First-principles data

| compound | space group | case | functional | quadrupole coupling eQVzz/h of ⁶⁷Zn [MHz] | net spin on the atom (in its Voronoi cell) [electrons] |
|---|---|---|---|---|---|
| wurtzite ZnO | P63mc | Au on Zn's site, charge +2, spin 1/2, about Cs symmetry, nucleus: Zn with 4 O at 1.93 to 2.05 Å, 2.03 Å from the atom with the most spin | r2SCAN on HSE06 geometries | 25.2 | 0.000 |